Calculated properties

Calculations on La4GeSbSe2 (space group P2/m) with r²SCAN+rVV10 yield a lightness in the CIE L*a*b* color space of 62, a color coordinate a* of -1, a CIE b* of -3 and a C* (CIELAB color) of 3.
Calculations on Sn<sub>4</sub>NiY<sub>2</sub> (space group Amm2) with r2SCAN meta-GGA yield a lightness in the CIE L*a*b* color space of 78, a color coordinate a* of 1, a CIE b* of 3 and a C* (CIELAB color) of 3.
With r2SCAN meta-GGA, we obtain for AlHf<sub>8</sub> (space group I4/mmm) a lightness in the CIE L*a*b* color space of 79, a color coordinate a* of 0.00, a CIE b* of 7 and a C* (CIELAB color) of 7.
With r2SCAN meta-GGA, we obtain for CuNiCa<sub>2</sub> (space group Amm2) a lightness in the CIE L*a*b* color space of 79, a color coordinate a* of -1, a CIE b* of 4 and a C* (CIELAB color) of 4.
Calculations on Al<sub>4</sub>Ni<sub>2</sub>LaCa (space group Amm2) with r2SCAN meta-GGA yield a lightness in the CIE L*a*b* color space of 77, a color coordinate a* of -2, a CIE b* of -1 and a C* (CIELAB color) of 2.
With r2SCAN meta-GGA, we obtain for InY<sub>2</sub>LaC (space group P4/mmm) a lightness in the CIE L*a*b* color space of 74, a color coordinate a* of 2, a CIE b* of -4 and a C* (CIELAB color) of 4.
With r2SCAN meta-GGA, we obtain for Pd<sub>9</sub>Mg<sub>2</sub>La (space group P4/mmm) a lightness in the CIE L*a*b* color space of 77, a color coordinate a* of -3, a CIE b* of -3 and a C* (CIELAB color) of 4.
Calculations on Y3Si2 (space group P4/mbm) with r2SCAN meta-GGA yield a lightness in the CIE L*a*b* color space of 73, a color coordinate a* of -1, a CIE b* of -2 and a C* (CIELAB color) of 3.
With r2SCAN meta-GGA, we obtain for AlCuTi<sub>4</sub>N<sub>2</sub> (space group P-6m2) a lightness in the CIE L*a*b* color space of 75, a color coordinate a* of -3, a CIE b* of -2 and a C* (CIELAB color) of 4.
With r2SCAN meta-GGA, we obtain for Ca6AuGa5 (space group Cmmm) a lightness in the CIE L*a*b* color space of 84, a color coordinate a* of 1, a CIE b* of 10 and a C* (CIELAB color) of 10.
With r2SCAN meta-GGA, we obtain for La2Pt3AuGe4 (space group P-4m2) a lightness in the CIE L*a*b* color space of 74, a color coordinate a* of 4, a CIE b* of 2 and a C* (CIELAB color) of 4.
With r2SCAN meta-GGA, we obtain for Ga<sub>3</sub>PtY<sub>3</sub> (space group C2/m) a lightness in the CIE L*a*b* color space of 73, a color coordinate a* of 0.00, a CIE b* of 7 and a C* (CIELAB color) of 7.
Calculations on HfPtAu2 (space group Pmmn) with r2SCAN meta-GGA yield a lightness in the CIE L*a*b* color space of 74, a color coordinate a* of -1, a CIE b* of -2 and a C* (CIELAB color) of 2.
Calculations on ZnRu<sub>2</sub>Ta (space group Fm-3m) with r2SCAN meta-GGA yield a lightness in the CIE L*a*b* color space of 77, a color coordinate a* of -1, a CIE b* of 3 and a C* (CIELAB color) of 3.
With r2SCAN meta-GGA, we obtain for ZrZnAl (space group P63/mmc) a lightness in the CIE L*a*b* color space of 74, a color coordinate a* of 1, a CIE b* of 5 and a C* (CIELAB color) of 6.
Calculations on Mg2Ru2Ga (space group P4/mbm) with r2SCAN meta-GGA yield a lightness in the CIE L*a*b* color space of 80, a color coordinate a* of -1, a CIE b* of 12 and a C* (CIELAB color) of 12.